DFT results

## gas-phase dissociative ionization e⁻ + MoO(OEt) → Mo(OEt) + O⁺ + 2 e⁻
PBE0-D3(BJ)//ωB97X-D3(BJ) results
remark: not checked against measurements
thermochemical threshold energy at 0 K: 20.34 eV

## clean TiN (100) facet, reaction Mo(NtBu)2(NMe2)2 → C12H29MoN4* + H* (by C-H scission, with the H going to the surface's N; Mo(NtBu)2(NMe2)2 = bis(tert-butylimido)bis(dimethylamido)molybdenum), 1.78 nm² slab cell, gas phase at 10 Pa
transition-state theory on r²SCAN+rVV10 results
remark: this method missed its lab check on sticking probabilities; other bonds change too; the product can fall back, so it assumes a further step that takes 1 s; the product is barely a minimum; with estimated vibrations
log10 of the net rate per site in s⁻¹, ignoring competing reactions (150 °C): -19.9
log10 of the net rate per site in s⁻¹, ignoring competing reactions (250 °C): -15.8
log10 of the net rate per site in s⁻¹, ignoring competing reactions (350 °C): -13.0
log10 of the net rate per site in s⁻¹, ignoring competing reactions (450 °C): -10.9

## the reaction Ru(acac)2(CO)2* → Ru(acac)(CO)2* + acac* on Ru/Si-terminated CsCl-type RuSi(110), acac: acetylacetonate
optB88-vdW//rev-vdW-DF2 results
remark: the same calculation in rev-vdW-DF2 missed its lab check; DFT didn't follow the whole path
activation barrier from the adsorbed reactant: 0.82 eV
energy of the transition state relative to the gas-phase reactant: -0.25 eV

## bare Mo(110), reaction [C4H9S]* + Mo(PhEt)2 → [C4H9S]Mo(PhEt)* + PhEt (Mo(PhEt)2 = bis(ethylbenzene)molybdenum) at a full inhibitor layer of butanethiol (bound by BuSH → C4H9S* + ½ H2; 5.9 per nm²), less one molecule per cell,, 1.54 nm² cell
rev-vdW-DF2//r²SCAN+rVV10 results
remark: not checked against measurements; a structure isn't fully relaxed; from a constrained structure, not a true saddle; its electronic state is in doubt
transition-state energy (relative to the separated reactants): 5.16 eV

## Mo monomer on Co(0001) with a quarter of the first-layer atoms replaced by Ag
RPBE results
remark: functionals disagree on its spin; the added element's arrangement is assumed
energy change on exchange with a surface atom: -1.744 eV

## clean (0001) facet of Ru, reaction Hf(NEtMe)4 → Hf(NEtMe)3* + NEtMe* (Hf(NEtMe)4 = tetrakis(ethylmethylamido)hafnium) at a full inhibitor layer of aniline (bound by aniline → C6H6N* + ½ H2; 1.9 per nm²), 1.57 nm² slab cell, gas phase at 10 Pa
transition-state theory on optB88-vdW//r²SCAN+rVV10 results
remark: not checked against measurements; with estimated vibrations
log10 of the rate constant of the reaction from the adsorbed state in s⁻¹ (250 °C): -6.6

## an extra K atom in organosilicate glass (SiCOH) with CH2 as a quarter of its bridges, charge +1, Fermi level at mid-gap, mean over cells' lowest sites
HSE06 on r²SCAN geometries results
remark: not checked against measurements; the glass is a bond-switching model
solution energy (against a free K atom): -2.40 eV

## dissociation of gas-phase HfF(NH₃)⁺ into Hf(NH₃)⁺ and F
ωB97M-V//ωB97X-D3(BJ) results
remark: not checked against measurements; spin-contaminated
dissociation energy at 0 K: 6.52 eV

## gaseous MoO2I, name: iododioxomolybdenum
binary-encounter-Bethe (BEB) theory on Hartree-Fock orbitals with an ωB97M-V threshold results
remark: not checked against measurements; Hartree-Fock's electronic state may differ from DFT's
total electron-impact ionization cross section at 70 eV: 10.9 Å²
total electron-impact ionization cross section at 100 eV: 10.7 Å²
total electron-impact ionization cross section at 200 eV: 8.58 Å²
total electron-impact ionization cross section at 500 eV: 5.13 Å²
total electron-impact ionization cross section at 1000 eV: 3.14 Å²

## dissociative ionization of gas-phase SiH₂I by electron impact to give SiHI⁺ + H + 2e⁻
ωB97M-V//ωB97X-D3(BJ) results
remark: not checked against measurements
thermochemical threshold energy at 0 K: 11.19 eV

## antipolar o-HfO₂ (010) film (Pbca, freestanding, 8 cation layers thick), indices based on a 10.0 × 5.2 × 5.0 Å unit cell, bare surfaces
r²SCAN+rVV10 results
remark: not checked against measurements
effective coordination number in cation layer 1 (counted from the surface, mean of both faces): 5.2
effective coordination number in cation layer 2 (counted from the surface, mean of both faces): 6.7
effective coordination number in cation layer 3 (counted from the surface, mean of both faces): 6.9
effective coordination number in cation layer 4 (counted from the surface, mean of both faces): 6.9

## interstitial O near the interface of amorphous Al2O3 on amorphous InGaZnO4, 2.3 Å into the amorphous InGaZnO4 from interface 1, bonded to 2 O at charge +2, bonded to 2 Ga + 1 Zn at charge -2
HSE06 hybrid DFT results
remark: one site in one model; the glass itself may hold the carrier; includes a wider rearrangement of the stack; the defect moves or rebonds away from this site; this method missed its lab check; includes rebonding
mass-weighted displacement ΔQ between the charge states (+2/0): 32.2 amu^½ Å

## hexagonal AlN (P6₃mc, #186), substitutional Mg on the Al site at the (101̄0) IDB*, charge state -1
PBEsol on r²SCAN geometries results
remark: not checked against measurements
segregation energy (on the site nearest the fault plane, negative if bound): -0.081 eV

## a single Rh adatom at a B step (with a triangular microfacet), with W in every second site of its edge, of Rh(111)
DFT (PBEsol) results
remark: the same calculation in r2SCAN+rVV10 missed its lab check on metal adatoms; the added element's arrangement is assumed
adsorption energy at the step's foot, from the free atom (negative if bound): -6.472 eV

## Zr(NEtMe)4 adsorbed on amorphous Si3N4 with 4.3 NH2 and 4.3 NH per nm², coverage 0.43 per nm², intact
rev-vdW-DF2//r²SCAN+rVV10 results
remark: not checked against measurements; one small patch, and a learned potential made the glass; the surface is metastable, as it has a lower form; a bond of the surface opens
adsorption energy (negative if bound): -1.49 eV

## S migration (inward) at RuAl(100) (Al termination), from the most stable adsorbed state of S to its most stable absorbed state at depth ≤ 2.15 Å, at 1.4 atoms/nm²
BEEF-vdW on rescaled rev-vdW-DF2 geometries results
remark: not checked against measurements; the saddle leads to a state with a displaced host atom
overall barrier (without zero-point energy): 4.91 eV

## the sublimation 1/2 Hf2(NMe2)8(s) → HfC8H24N4(g), molecular crystal, space group C2/c, 2 formula units per primitive cell
rev-vdW-DF2 results
remark: this method missed its lab check on differences between like compounds
change in zero-point energy on sublimation: -9.0 kJ/mol

## cubic W (Im3̄m, #229), hydrostatic tensile loading
r2SCAN meta-GGA results
stiffness of the softest long-wavelength acoustic wave (at 8% mean linear strain): 62.8 GPa
stiffness of the softest long-wavelength acoustic wave (at 10% mean linear strain): 46.8 GPa

## N(CH₃)₂* on Si-terminated CoSi₂(111)
optB88-vdW//rev-vdW-DF2 results
remark: the same calculation in rev-vdW-DF2 missed its lab check
formation energy (against CH4(g), NH3(g) and H2(g)): 0.92 eV

## a-In₂O₃, O atom (bonded to 3 In; 2.88 Å from the defect) at interstitial H (charge -1; as a hydroxyl; nearest metals In at 2.6 Å, In at 2.7 Å, In at 2.8 Å, In at 2.8 Å and In at 3.1 Å)
LAK on r²SCAN geometries results
remark: such values missed their lab check; a learned potential made the glass; it may ionize in a larger cell; metals trap two of the electrons, and in HSE06 such forms are almost never as stable as charge +1; includes a lasting rearrangement of the glass
quadrupole coupling C_Q of ¹⁷O: 5.03 MHz

## Σ27 (552)[1-10] symmetric tilt grain boundary in CsCl-type RhAl
r²SCAN + Landauer transport results
remark: this method missed its lab check on pure metals' clean boundaries
specific resistance: 3.46 fΩ m²
mean electron reflection probability: 59.2 %
Landauer conductance per area: 0.1709 ×10¹⁵ S/m²

## perovskite PbTiO3, (001) film at +2% biaxial strain, space group Amm2, pseudocubic axes a ≤ b
DFT-LDA results
remark: not checked against measurements
lattice constant a: 4.001 Å
lattice constant b: 4.001 Å
lattice constant c: 3.815 Å
volume per formula unit: 61.07 Å³
mean bond angle at the anions that join octahedra: 166.4 degrees

## reaction (MeCp)* + O* → cyclo[C(CH2)CHCHCHCH]* + OH* on Ir(211)
rev-vdW-DF2 results
remark: not checked against measurements
reaction energy (each species adsorbed separately): -0.21 eV

## amorphous ternary oxide containing indium and zinc in a mole ratio of 1 to 1, O atom (bonded to 3 In and 1 Zn; 2.97 Å from the defect) at an O vacancy (charge +2; the missing O was bonded to 3 In and 2 Zn; nearest metals In at 2.0 Å, In at 2.4 Å, Zn at 2.5 Å, Zn at 2.7 Å and In at 2.7 Å)
r2SCAN meta-GGA results
remark: not checked against measurements; a learned potential made the glass; without the cell's charged background, about 0.2 eV higher per unit of positive charge; with the core hole its sign may differ
initial-state O 1s binding-energy shift (relative to its element's mean in the defect-free film): -0.12 eV
initial-state O 1s binding-energy shift (relative to the same atom without the defect): 0.12 eV

## gas-phase reaction Ta(nBu)Cl4 → TaHCl4 + C4H8, C4H8: 1-butene
CCSD(T)//PBE0-D3(BJ) results
remark: not checked against measurements; the saddle lies below the separated products
activation enthalpy at 298 K (one step): 87.1 kJ/mol

## alpha-MoTe₂, Mo-site Re
HSE06 hybrid DFT results
zero phonon line (hole capture at charge 0): 0.74 eV
relaxation energy (hole capture at charge 0): 0.24 eV
mean phonon energy (hole capture at charge 0): 15 meV
lower bound on the Huang Rhys factor (hole capture at charge 0): 15.3
classical barrier to nonradiative capture (hole capture at charge 0): 0.27 eV
emission peak if radiative (hole capture at charge 0): 0.50 eV

## zinc-blende Ge₀.₅Si₀.₅, Ge-site Be, ordered structure, -2 charge state, defect concentration 1×10²⁰ cm⁻³, electron-phonon scattering neglected
r²SCAN + T-matrix and Boltzmann transport results
remark: this method missed its lab check on dopants that give free carriers; the real, disordered material conducts heat much less well
mean phonon-defect scattering rate from the mass change alone (0.5 THz): 0.0072 ns⁻¹
mean phonon-defect scattering rate from the mass change alone (1 THz): 0.11 ns⁻¹
mean phonon-defect scattering rate from the mass change alone (1.5 THz): 0.57 ns⁻¹
mean phonon-defect scattering rate from the mass change alone (2 THz): 1.9 ns⁻¹
mean phonon-defect scattering rate from the mass change alone (3 THz): 15 ns⁻¹
mean phonon-defect scattering rate from the mass change alone (4 THz): 59 ns⁻¹

## extra Mo atom in organosilicate glass (SiCOH) with one methyl group to three Si, ε_F = E_g/2, referenced to the VBM
HSE06 on r²SCAN geometries results
remark: not checked against measurements; the glass is a bond-switching model; a higher charge may be more stable
most stable charge state: 1 e

## Ta (Im-3m), step along [1-10] on the (110) surface, unreconstructed, one layer high, from the vicinal (3 3 -2) surface with terraces 4.9 Å wide, for the Ta atom with 11 neighbours within 3.41 Å
DFT (PBEsol) results
outward displacement from the bulk site (normal to the vicinal surface): -0.05 Å
mean change in its bond lengths from the bulk: -1.4 %
centre of its occupied d states (relative to the Fermi level): -1.67 eV

## amorphous InGaZnO4, Ga atom (bonded to 4 O; 3.92 Å from the defect) at interstitial H (charge -1; as H on metal; nearest metals Zn at 1.8 Å, Ga at 1.8 Å, In at 2.1 Å, In at 2.7 Å and Zn at 3.1 Å)
LAK on r²SCAN geometries results
remark: such values missed their lab check; a learned potential made the glass; usually not the lowest form at this charge
quadrupole coupling C_Q of ⁷¹Ga: -11.2 MHz

## the gas-phase dissociative ionization e⁻ + NbO(OMe)2 → Nb(OMe)2 + O⁺ + 2 e⁻
PBE0-D3(BJ)//ωB97X-D3(BJ) results
remark: not checked against measurements
thermochemical threshold energy at 0 K: 20.80 eV

## wurtzite AlN co-doped with Be (12.5% of cation sites) and Ti (12.5% of cation sites), zero stress, single Al₃₆Be₆Ti₆N₄₈ SQS, monodomain state
r²SCAN+rVV10 results
remark: not checked against measurements
elastic constant C11: 369 GPa
elastic constant C12: 144 GPa
elastic constant C13: 124 GPa
elastic constant C33: 287 GPa
elastic constant C44: 114 GPa